Computed values

## nickel monosilicide (Pnma), unsupported 0.67-nm-thick nanosheet with (010) faces, made, 4 atomic layers, with 3.5 N atoms/nm² adsorbed in an ordered layer on the top face, 300 K, current along [001]
PBEsol on rescaled r²SCAN geometries results
remark: not checked against measurements
ballistic conductance per unit width at E − EF = -0.2 eV: 3.16 G₀/nm
ballistic conductance per unit width at E − EF = -0.1 eV: 2.67 G₀/nm
ballistic conductance per unit width at E − EF = +0.1 eV: 3.05 G₀/nm
ballistic conductance per unit width at E − EF = +0.2 eV: 3.04 G₀/nm

## ruthenium metal (P63/mmc), unsupported 1.41-nm-thick nanosheet with (10-10) faces, made, 12 atomic layers, both faces Ru-terminated and cut 0.78 Å above the next layer, 300 K, current along [1-210]
DFT (r2SCAN) results
remark: not checked against measurements; magnetic here, unlike the bulk, perhaps spuriously; functionals differ widely on its moments
conductance per unit width in the ballistic limit: 24.4 G₀/nm
ballistic conductance per unit area: 1.34 ×10¹⁵ S/m²
per-area ballistic conductance ratio (G/A)/(G/A)_bulk: 0.921
σ/σ_bulk in the constant relaxation time approximation with τ = τ_bulk: 0.736
majority-spin ballistic conductance fraction G_maj/(G_maj + G_min): 53 %

## molybdenum (Im-3m), unsupported 1.42-nm-thick nanosheet with (100) faces, made, 9 atomic layers, 300 K, current along [011]
PBEsol + non-self-consistent spin-orbit coupling on rescaled r²SCAN geometries results
remark: not checked against measurements
ballistic conductance per unit width at E − EF = -0.2 eV: 15.6 G₀/nm
ballistic conductance per unit width at E − EF = -0.1 eV: 15.4 G₀/nm
ballistic conductance per unit width at E − EF = +0.1 eV: 17.6 G₀/nm
ballistic conductance per unit width at E − EF = +0.2 eV: 17.2 G₀/nm

## ruthenium aluminide (Pm-3m), unsupported 0.42-nm-thick nanosheet with (110) faces, made, 2 atomic layers, 300 K, current along [1-10]
PBEsol + non-self-consistent spin-orbit coupling on rescaled r²SCAN geometries results
remark: not checked against measurements
ballistic conductance per unit width at E − EF = -0.2 eV: 5.73 G₀/nm
ballistic conductance per unit width at E − EF = -0.1 eV: 6.36 G₀/nm
ballistic conductance per unit width at E − EF = +0.1 eV: 4.97 G₀/nm
ballistic conductance per unit width at E − EF = +0.2 eV: 4.50 G₀/nm